At the HSE06 level, PrSeS (space group P21/c) (remark: 4f levels left out) shows a computed VBM–CBM gap of 1.4 eV.
According to r²SCAN+U, Mo2O3 (space group Ia-3) has a density of 6.41 g/cm3 and a decomposition energy (negative if stable) of 86 meV/atom.
At the r2SCAN level, Mn3FeSnSb (space group Pmm2) shows a formation energy from the elements of -0.1 eV/atom.
According to PBE, Ca4TiN4 (space group P-1) has a density of 3.06 g/cm3, a decomposition energy (negative if stable) of -50 meV/atom and an E_coh of 4.93 eV/atom.